gaseous V(tBu)Cl3, name: (tert-butyl)trichlorovanadium
functional: ωB97M-V//ωB97X-D3(BJ)
contribution of vanadium 3d atomic orbitals to the molecular orbital holding the excess electron in the rearranged anion: 81 %
contribution of chlorine 3p atomic orbitals to the molecular orbital holding the excess electron in the rearranged anion: 15 %
⟨r²⟩^(1/2) of the extra electron's orbital in the rearranged anion: 1.3 Å

reaction Rh(acac)(cod)* → Rh(CH3C(O)CHC(CH2)O)(cod)* + H* on Rh(211) precovered with 7.9 O per nm², 1.78 nm² cell, acac: acetylacetonate, cod: 1,5-cyclooctadiene
functional: RPBE//rev-vdW-DF2
apparent activation energy relative to the gas-phase reactant: 2.08 eV

Si-doped GaSb (F-43m, 5.5×10²⁰ cm⁻³, 3.12% of Sb sites substituted), neutral impurity centers of point symmetry -43m, periodically repeated, lattice vectors from the r2SCAN+rVV10 pristine crystal
functional: r2SCAN
remark: not checked against measurements
⟨d_NN⟩ around Si: 2.424 Å
deviation of the silicon position from the ideal site: 0.00 Å
avg. NN bond length of the replaced host atom (undoped): 2.643 Å

excess Be atom in non-crystalline Ni50Zr50, relaxed from the largest voids, site-averaged
functional: PBEsol on r2SCAN geometries
remark: not checked against measurements; a learned potential made the glass
formation energy in the Be-rich limit (bulk Be reference): -0.09 eV

zinc-blende gallium(III) phosphide, Au_Ga, charge -1, spin 1/2, about Cs symmetry, nucleus: P with 4 Ga at 2.35 to 2.37 Å, 3.84 Å from the atom with the most spin
functional: HSE06
net spin within the atom's Voronoi cell: 0.018 electrons
s-orbital spin population in the atom's PAW sphere: 0.001 electrons
p-orbital spin population in the atom's PAW sphere: 0.011 electrons

an N vacancy with added O near the interface of Si3N4 on Si(001), 2.1 Å into the amorphous Si3N4 from interface 1
functional: HSE06
remark: one site in one model
M_tot (spin) for charge state 0: 1 μ_B
shortest bond distance from the O atom, to a neighbouring Si, charge state 0: 1.636 Å
q_IAO(O), charge state 0: -0.89 e
Hirshfeld spin moment of the Si atom carrying the most spin, charge state 0: 0.50 μ_B

a-InGaZnO4, O atom (bonded to 1 Ga and 2 Zn; 2.99 Å from the defect) at an O vacancy with one H 2.1 Å away (charge -1; as H on metal; the missing O was bonded to 1 Ga and 2 Zn; the metals nearest to the vacant site are Zn at 1.4 Å, Ga at 1.6 Å, Zn at 2.8 Å, Zn at 3.4 Å and Zn at 3.6 Å)
functional: HSE06 on r2SCAN geometries
remark: such values missed their lab check; a learned potential made the glass; metals trap two of the electrons, and in HSE06 such forms are almost never as stable as charge +1
¹⁷O quadrupole coupling C_Q (eQV_zz/h): 4.31 MHz

Ir in Fm-3m, triangular 6-atom Ir island on the (111) surface, unreconstructed, one layer high on the crystal's own sites, 6×6 cell, bounded by B steps (triangular microfacets)
functional: PBEsol
energy released on atomic relaxation: 1.35 eV
mean nearest-neighbour distance between island atoms: 2.574 Å
average height above the clean terrace: 2.10 Å